Crystal & Symmetry & Functional & Result \\
\hline
Zr5NbB3C2 & C2/m & r2SCAN meta-GGA & average distance from C to its 6 nearest neighbors 2.348 Å; average distance from B to its 6 nearest neighbors 2.384 Å \\
Ca$_3$La$_6$B$_2$CSn$_3$ & C2/m, No. 12 & r2SCAN meta-GGA & average distance from C to its 6 nearest neighbors 2.559 Å; average distance from B to its 6 nearest neighbors 2.632 Å \\
Zr$_6$C$_2$N$_3$O & C2/m, No. 12 & r2SCAN meta-GGA & average distance from C to its 6 nearest neighbors 2.287 Å; average distance from N to its 6 nearest neighbors 2.313 Å \\
Ti$_{10}$B$_3$C$_3$Si$_4$ & P2/m, No. 10 & r2SCAN meta-GGA & average distance from C to its 6 nearest neighbors 2.154 Å; average distance from B to its 6 nearest neighbors 2.187 Å \\
Ti$_8$Al$_2$CN$_3$O$_2$ & Cm, No. 8 & r2SCAN meta-GGA & average distance from C to its 6 nearest neighbors 2.075 Å; average distance from N to its 6 nearest neighbors 2.068 Å \\
V$_6$BC$_3$ & C2/m, No. 12 & r2SCAN meta-GGA & average distance from C to its 6 nearest neighbors 2.114 Å; average distance from B to its 6 nearest neighbors 2.047 Å \\
Ti$_6$Si$_2$CN$_2$ & C2, No. 5 & r2SCAN meta-GGA & average distance from C to its 6 nearest neighbors 2.238 Å; average distance from Si to its 6 nearest neighbors 2.439 Å \\
Zr$_6$C$_5$O & C2/m, No. 12 & r2SCAN meta-GGA & average distance from C to its 6 nearest neighbors 2.338 Å \\
Nb8B3C & C2/m & r2SCAN meta-GGA & average distance from C to its 6 nearest neighbors 2.200 Å; average distance from B to its 6 nearest neighbors 2.252 Å \\